## OH-terminated amorphous Al2O3 (7.2 OH nm⁻²), reaction Mo(C6H6)2 → Mo(C6H6)* + C6H6 at a full inhibitor layer of (dimethylamino)trimethylsilane (bound by SiMe3(NMe2) + H* → SiC3H9* + C2H7N; 2.7 per nm²), less one molecule per cell,, 1.11 nm² cell
r2SCAN+rVV10 results
remark: not checked against measurements; a structure isn't fully relaxed; one patch of a glass that a learned potential made; the slab has a lower form
reaction energy from the separated reactants to the separated products: 1.31 eV

## hydroxylated m-ZrO2(-111) slab carrying 4.5 bridging OH per nm², reaction O-H* + Ru(EtCp)2 → O-Ru(EtCp)* + EtCpH (Ru(EtCp)2 = bis(ethylcyclopentadienyl)ruthenium) at a full inhibitor layer of trimethoxy(propyl)silane (bound by Si(nPr)(OMe)3 + H* → SiC5H13O2* + CH4O; 2.3 per nm²), less one molecule per cell,, 1.33 nm² cell, gas at 10 Pa
transition-state theory on HSE06-D3(BJ)//r2SCAN+rVV10 results
remark: not checked against measurements; with estimated vibrations
Arrhenius activation energy of the surface reaction starting from the adsorbed state at 250 °C: 3.05 eV
log10 of the first-order rate constant for reaction of the adsorbed species, in s⁻¹, at 250 °C: -16.9
log10 of the rate constant of the reverse reaction in s⁻¹ at 250 °C: 9.2
log10 γ (γ = reaction probability per collision) at 250 °C: -23.0

## bixbyite In2O3 in Ia-3, N on O's site next to Si on In's site, charge 0, C1 symmetry
PBEsol at r2SCAN's lattice results
remark: the structure may be metastable in r2SCAN
N-Si bond distance at the defect site: 1.740 Å
interatomic distance d_Si–O from the defect Si, averaged over 3 adjacent O atoms: 1.730 Å

## amorphous In-Zn-O with In:Zn = 1:1, O atom (neighbours Zn at 1.95 Å (which has 4 O), Zn at 1.97 Å (4 O), In at 2.10 Å (6 O), In at 2.38 Å (6 O); 2.36 Å from the defect) at interstitial H (charge 0; as H on metal; nearest metals Zn at 1.7 Å, Zn at 1.8 Å, In at 3.0 Å, In at 3.1 Å and Zn at 3.2 Å)
LAK on r2SCAN geometries results
remark: a learned potential made the glass; the structure isn't a minimum in HSE06; this form is never the stable one in HSE06
isotropic ¹⁷O hyperfine constant a_iso: -41.7 MHz
principal ¹⁷O HFCC (smallest in magnitude): -19.1 MHz
¹⁷O hyperfine coupling Ayy (intermediate-magnitude principal value): -19.4 MHz
principal value of A(¹⁷O) with the largest magnitude: -86.8 MHz

## the gas-phase ion-pair formation e⁻ + SnCl2(CO) → SnCl2⁻ + CO⁺ + e⁻
B2GP-PLYP-D3(BJ)//ωB97X-D3(BJ) results
remark: not checked against measurements
0 K thermochemical threshold energy: 12.67 eV

## oxygen interstitial close to the amorphous Al2O3/amorphous InGaZn4O7 interface, 0.6 Å into the amorphous InGaZn4O7 from interface 2, bonded to 1 In + 1 O + 1 Zn at charge 0, bonded to 1 Al + 2 In + 1 Zn at charge -2
HSE06 hybrid DFT results
remark: one site in one model; a metastable level; the glass itself may hold the carrier; not converged with the cell's size; this method missed its lab check
thermodynamic transition level ε(0/-1) relative to the valence band maximum of amorphous InGaZn4O7: 1.83 eV
depth of the (0/-1) defect level below the conduction band edge of amorphous InGaZn4O7: 0.65 eV
thermodynamic transition level ε(0/-1) relative to the valence band maximum of amorphous Al2O3: 1.95 eV
depth of the (0/-1) defect level below the conduction band edge of amorphous Al2O3: 3.49 eV

## monoclinic (P21/c) Hf0.5Zr0.5O2 with Sm on 6.25% of the cation sites and compensating vacancies on 1.56% of the O sites, stress-free, one quasi-random Hf15Zr15Sm2O63 cell
r2SCAN meta-GGA results
remark: not checked against measurements
direction-averaged optical permittivity: 4.63

## gas-phase reaction CoCp2 + Si(NH2)4 → Co(NHSi(NH2)3)Cp + CpH, second reactant: a molecular model of an amino group; surface modeled: silicon nitride
r2SCAN-D4//ωB97X-D3(BJ) results
remark: not checked against measurements; the new group bends back onto the metal, which a surface may not allow; a ground state's spin is unsure
298 K reaction enthalpy: 120.1 kJ/mol